## gaseous IrOCl4⁺, singlet, rearranged, cation of: tetrachlorooxoiridium
B2GP-PLYP-D3(BJ)//ωB97X-D3(BJ) results
ΔE(singlet → triplet) excluding zero-point energy: 0.68 eV